glassy HfF4, reaction Hf* + 4 F* + H2(g) → Hf vacancy + HfHF3(g) + HF(g) at a top Hf atom (originally bonded to 6 F), 1.39 nm² slab cell | RPBE//r2SCAN+rVV10 (remark: r2SCAN+rVV10 missed its lab check on which materials etch; one site of one small amorphous model) | energy of the overall reaction per atom removed: 2.70 eV
wurtzite GaN (space group P63mc), Sc_Ga–v_N pair, net magnetization 1 μB (q = 0), 2 μB (q = -1) | r2SCAN meta-GGA (remark: the spin is unsure; one charge would lose its carrier to a band; such values missed their lab check) | 0 K emission peak width (FWHM) for capture of a VBM hole by the -1 charge state: 0.36 eV
a free-standing (110) film of 6 cation layers cut from tetragonal (P42/nmc) HfO2, indexed on a 3.6 × 3.6 × 5.2 Å cell, with 1 HF taken up on each face per 26 Å² cell | HSE06 on r2SCAN+rVV10 geometries (remark: not checked against measurements; it may have no barrier to the lower form; the bare film was held to its symmetry; only metastable) | reaction energy per HF taken up by the bare film (negative if exothermic): -2.207 eV
fcc Al, migration of the W_Al–v_Al pair, path: the lowest for long-range travel | RPBE (remark: the same calculation in PBEsol missed its lab check) | ΔP_min, lowest principal value of the transition-state elastic dipole tensor less the orientational average of the ground-state one (P > 0 for expansion): -3.5 eV | middle eigenvalue of ΔP = P_saddle − ⟨P_ground state⟩, with ⟨ ⟩ the average over orientations (positive for lattice expansion): 1.7 eV | ΔP_max, largest principal elastic dipole of the transition state after subtracting the orientation-averaged ground-state dipole (positive for dilatation of the crystal): 7.4 eV
a rearranged form of hydroxylated hexagonal La2O3(0001), with OH, after adsorbing 1.7 HF per nm², 1.20 nm² cell | HSE06//r2SCAN+rVV10 (remark: a rebuilt layer, which a real surface needn't reach) | valence band maximum of the slab's upper half relative to vacuum: -5.61 eV | LUMO level of the upper half of the slab relative to vacuum: -0.91 eV
amorphous indium-zinc oxide (5:1 In:Zn), Zn atom (neighbours O at 1.93, 1.95 and 1.95 Å; H at 1.71 Å; nearest metal In at 2.92 Å; 1.71 Å from the defect) at an O vacancy holding one H (charge +1; as H on metal; the missing O was bonded to 1 In and 2 Zn; nearest metals In at 1.8 Å, Zn at 2.1 Å, Zn at 2.7 Å, In at 3.6 Å and In at 3.6 Å) | r2SCAN meta-GGA (remark: not checked against measurements; a learned potential made the glass; without the cell's charged background, about 0.2 eV higher per unit of positive charge; with the core hole its sign may differ) | Zn 1s binding energy shift in the initial-state approximation, relative to the Zn mean in the pristine film: 0.76 eV | initial-state Zn 1s core-level binding energy shift relative to the same atom in the defect-free structure: 0.87 eV
the gas-phase dissociative electron attachment e⁻ + PI3 → PI2 + I⁻ | ωB97M-V//ωB97X-D3(BJ) (remark: not checked against measurements) | thermochemical threshold at 0 K: -1.12 eV
vapor-phase conversion of RhCl(PF3)2 into Rh(SiH3)2Cl(PF3)2 via Si2H6 oxidative addition | transition-state theory with Eckart tunneling on ωB97M-V//ωB97X-D3(BJ) (remark: this method missed its lab check on rates; in ωB97M-V at 300 °C it's limited by collisions, so only an upper bound; overstated, as the saddle lies below the reactants; may be far slower at low pressure) | log₁₀ reaction probability per collision (100 °C, high-pressure limit): 0.0 | log₁₀ reaction probability per collision (200 °C, high-pressure limit): 0.0 | log₁₀ reaction probability per collision (300 °C, high-pressure limit): 0.0 | log₁₀ reaction probability per collision (400 °C, high-pressure limit): -0.1
clean Mo(110), reaction MoCl5 → MoCl4* + Cl* at a full inhibitor layer of ethanethiol (bound by EtSH → C2H5S* + ½ H2; 5.9 per nm²), in-plane cell area 1.54 nm² | r2SCAN+rVV10 (remark: not checked against measurements; the inhibitors move aside, over an unknown barrier) | reaction energy to the adsorbed products, relative to the separated reactants: -1.75 eV
InGaZnO4 (amorphous, low density, 5.24 g/cm³), O atom (neighbours Zn at 1.91 Å (which has 3 O), Ga at 1.91 Å (3 O), Zn at 1.92 Å (4 O), Zn at 2.11 Å (4 O); 2.74 Å from the defect) at an O vacancy (charge 0; the missing O was bonded to 1 In, 1 Ga and 1 Zn; nearest metals In at 1.4 Å, Ga at 1.4 Å, Zn at 2.6 Å, Zn at 3.4 Å and Zn at 3.5 Å) | r2SCAN ΔSCF (remark: not checked against measurements; a learned potential made the glass) | O 1s core-level shift (CLS) from the mean O binding energy in the pristine film: 0.39 eV
individual ruthenium atom adsorbed on the (110) surface of copper under an equibiaxial compressive strain of 3% | r2SCAN+rVV10 (remark: this method missed its lab check on metal adatoms; one such structure, met by chance) | adsorption energy referenced to the free atom, for the incorporated or reconstructed state: -4.601 eV
α-cristobalite SiO2(101) surface with a single-silanol density of 4.9 nm⁻², reaction O-H* + O-AlCl2* → (O)2AlCl* + HCl (later ligand exchange; following O-H* + AlCl3 → O-AlCl2* + HCl; the grafted Al is bonded to one O and one OH of the surface), in-plane supercell area 1.63 nm² | transition-state theory on RPBE//r2SCAN+rVV10 (remark: r2SCAN+rVV10 missed its lab check on barriers; a lower path may exist; the products lie above the transition state) | common logarithm of the reaction rate constant over the barrier (s⁻¹) at T = 100 °C: 0.1 | common logarithm of the reaction rate constant over the barrier (s⁻¹) at T = 200 °C: 2.9 | common logarithm of the reaction rate constant over the barrier (s⁻¹) at T = 300 °C: 4.7 | common logarithm of the reaction rate constant over the barrier (s⁻¹) at T = 400 °C: 6.0
phosphorus-doped oxide (PSG) with 1 P per 8 Si (Si32P4O74 cell), reaction P=O + HF → P(F)-OH of one molecule with one P=O bond, at a representative 1.45 Å P=O bond, attack at the P of the PO₄ unit with bonds of 1.45, 1.55, 1.55 and 1.59 Å, double-bond O linked to 1 P | transition-state theory on r2SCAN+rVV10 (remark: not checked against measurements; the glass is a bond-switching model; no tunnelling or back reaction) | decadic logarithm of the kinetic prefactor in s⁻¹ with the zero-point vibrational term at 25 °C: 12.4 | decadic logarithm of the rate coefficient in s⁻¹ for a molecule in the site neighbouring the bond at 400 °C: 2.8 | log10 of the reaction rate per bond in s⁻¹ at 400 °C, in equilibrium with the gas at 1 bar: 1.3 | decadic logarithm of the kinetic prefactor in s⁻¹ with the zero-point vibrational term at 400 °C: 12.1 | decadic logarithm of the rate coefficient in s⁻¹ for a molecule in the site neighbouring the bond at 900 °C: 6.7 | log10 of the reaction rate per bond in s⁻¹ at 900 °C, in equilibrium with the gas at 1 bar: 3.1
tetragonal (P42/nmc) Hf0.5Zr0.5O2 with Al on 6.25% of the cation sites and Ta on 6.25% of the cation sites, stress-free, one quasi-random Hf14Zr14Al2Ta2O64 cell | HSE06 on r2SCAN+rVV10 geometries (remark: the same calculation in r2SCAN+rVV10 missed its lab check; the tetragonal cell is distorted, and is tetragonal only on average) | relative energy (polar Pca2_1 phase = 0): 10.1 meV per formula unit
gaseous ScCp2, name: bis(cyclopentadienyl)scandium | ωB97M-V//ωB97X-D3(BJ) | positive-ion energy change on relaxing from the neutral's geometry: -0.17 eV
aqueous oxidation of the Si-H bond of SiH(SiH3)2-H (a cluster model of silicon) by H2O2 with HCl, 3 extra explicit H2O, preassociated etchant at 1 mol/L, concerted oxidation | LC-ωPBE-D3(BJ)/SMD//B3LYP-D4 (remark: this method missed its lab check) | free energy of the pre-reaction complex with respect to the isolated reactants at 25 °C: 31.7 kJ mol⁻¹ | Gibbs energy of the transition state relative to the separated reactants (Si-O forms, H-O forms, Si-H breaks, O-O breaks and H transfer, 25 °C): 161.5 kJ/mol | relative Gibbs energy of the post-reaction complex (25 °C, separated reactants as zero): -400.1 kJ mol⁻¹
gas-phase dissociation TeH(iPr)⁻ (in loosely held pieces) → TeH⁻ + iPr | ωB97M-V//ωB97X-D3(BJ) (remark: not checked against measurements) | energy of dissociation at 0 K: 0.17 eV
Sc_i in amorphous Si3N4, charge state +3, E_F at midgap, averaged over the lowest-energy site of each cell | DD-PBE0 on r2SCAN geometries (remark: not checked against measurements; a learned potential made the glass; the guest binds to a flaw of the glass in some cells; the glass settled further in some cells) | solution energy relative to a free Sc atom: -4.52 eV
anatase TiO2 with 2 Dy for Ti and 1 O vacancy in 12 formula units, lowest arrangement found, stress-free | r2SCAN+rVV10 (remark: this method missed its lab check; the rutile cell is partly reconstructed; the rutile cell can't hold a distortion that may lower it; the anatase cell is partly reconstructed; these methods wrongly put other TiO2 phases below rutile) | energy with the rutile phase taken as zero: -50.5 meV per formula unit
amorphous InGaZnO_x (In/Ga/Zn molar ratio 2/2/1), Zn atom (bonded to 4 O at 1.89 to 2.06 Å), melt-quench model no. 5, without defects | HSE06 on r2SCAN geometries (remark: such values missed their lab check; a learned potential made the glass; the sign means little, as η is near 1) | zinc-67 quadrupolar coupling C_Q: -23.7 MHz
initially clean α-Al2O3(0001) surface after adsorption of 2.9 HBr molecules per nm², 1.37 nm² slab cell | r2SCAN+rVV10 | initial-state mean Bader charge of the surface aluminum atoms that go on to bond 1 added Br: 2.55 e | Q_Bader (mean, after modification) of surface Al bonded to 1 added Br: 2.54 e | ⟨d(Al–O)⟩ of the intact back bonds before modification for surface Al bonded to 1 of the added Br atoms: 1.687 Å | mean bond distance from surface Al carrying 1 added Br to its back-bonded O neighbours, intact bonds, after modification: 1.787 Å
O vacancy with added N near the interface of orthorhombic Hf0.5Zr0.5O2(100) on amorphous SiO2, in orthorhombic Hf0.5Zr0.5O2, 0.7 Å from interface 1 | HSE06 hybrid DFT (remark: one site in one model) | spin-only total magnetic moment of the supercell, charge state +3: 0.00 μB | shortest bond distance from the N atom, to a neighbouring O, charge state +3: 1.418 Å | q_IAO(N), charge state +3: -0.15 e
BPSG with an atomic ratio B:P:Si = 3:2:14 (modeled as Si28B6P4O75), reaction B-O + HF → B-F + H-O of one molecule with one B-O bond, for one 1.37 Å B–O bond chosen for a low-energy transition state, attacked B bonded to 3 O, leaving O bonded to 1 B and 1 Si with a bond angle of 127° | transition-state theory on r2SCAN+rVV10 (remark: not checked against measurements; the glass is a bond-switching model; no tunnelling or back reaction) | decadic logarithm of the kinetic prefactor in s⁻¹ with the zero-point vibrational term at 900 °C: 12.1
the gas-phase reaction BCl2 → BCl + Cl | r2SCAN-D4//PBE0-D3(BJ) (remark: not checked against measurements) | bond dissociation enthalpy at 298 K: 380.8 kJ mol⁻¹